{"formula": "Co₂Cu₃", "sg": "R3̄m, #166", "case": "biaxially strained by +3% in the (0001) plane, cell otherwise fixed", "xc": "EAM (force field)", "strain energy [meV per atom]": 19.47, "average in-plane stress (σxx + σyy)/2 (tensile > 0) [GPa]": 8.254}
{"formula": "ScInO₃", "sg": "R3c, #161", "case": "biaxially strained by +1% in the (101̄0) plane, cell otherwise fixed", "xc": "RPBE", "strain energy [meV per atom]": 2.588, "average in-plane stress (σxx + σyy)/2 (tensile > 0) [GPa]": 3.100}
{"formula": "Ba₂CaAs₂", "sg": "Cmc2₁, #36", "case": "+3.6% biaxial strain parallel to (001)", "xc": "optB86b-vdW", "remark": "doubtful: it includes the strain energy of another functional's geometry", "strain energy [meV per atom]": 5.653}
{"formula": "GeSi3", "sg": "P3m1", "case": "-1.2% biaxial strain in the (0001) plane", "xc": "GFN1-xTB (tight binding)", "strain energy [meV per atom]": 3.673, "average in-plane stress (σxx + σyy)/2 (tensile > 0) [GPa]": -2.227}
{"formula": "Cd4Hg2STe5", "sg": "P3m1", "case": "+1% uniaxial strain along [0001]", "xc": "MACE-MPA-0 (machine-learned potential)", "strain energy [meV per atom]": 0.534, "longitudinal stress in uniaxial tension (+) or compression (−) [GPa]": 0.490}
{"formula": "ZnSO4", "sg": "Pnma", "case": "+0.8% uniaxial strain along [010]", "xc": "PBEsol", "strain energy [meV per atom]": 0.075, "longitudinal stress in uniaxial tension (+) or compression (−) [GPa]": 0.673}
{"formula": "LiFeP₂O₇ (lithium iron(III) pyrophosphate)", "sg": "P2₁, #4", "case": "+3% biaxial strain parallel to (001)", "xc": "CHGNet 0.3.0 (machine-learned potential)", "strain energy [meV per atom]": 5.431, "average in-plane stress (σxx + σyy)/2 (tensile > 0) [GPa]": 2.380}
{"formula": "LiLaBi₂", "sg": "P4/nmm, #129", "case": "under uniaxial strain of +1.5% in the [110] direction, other dimensions fixed", "xc": "PET-OMat-S (machine-learned potential)", "strain energy [meV per atom]": 1.805, "longitudinal stress in uniaxial tension (+) or compression (−) [GPa]": 1.292}
{"formula": "CuAu-ordered Ga₂AsSb", "sg": "P4̄m2, #115", "case": "ε_[001] = +0.5%, uniaxial", "xc": "PW91", "strain energy [meV per atom]": 0.135, "longitudinal stress in uniaxial tension (+) or compression (−) [GPa]": 0.317}
{"formula": "tetragonal lead titanate", "sg": "P4mm, #99", "case": "under uniaxial strain of +2.4% in the [110] direction, other dimensions fixed", "xc": "AM05", "remark": "doubtful: it relaxed to a cell whose proportions differ from the given one's by over 8%", "strain energy [meV per atom]": 5.324, "longitudinal stress in uniaxial tension (+) or compression (−) [GPa]": 5.373}
{"formula": "Hf₄Se₇Te", "sg": "Pm, #6", "case": "biaxially strained by +3% in the (001) plane, cell otherwise fixed", "xc": "PBE+D3(BJ)", "strain energy [meV per atom]": 16.04, "average in-plane stress (σxx + σyy)/2 (tensile > 0) [GPa]": 3.292}
{"formula": "Zn6S5Se", "sg": "P3m1", "case": "+1.5% biaxial strain in the (0001) plane", "xc": "PET-OMat-S (machine-learned potential)", "strain energy [meV per atom]": 4.000, "average in-plane stress (σxx + σyy)/2 (tensile > 0) [GPa]": 2.006}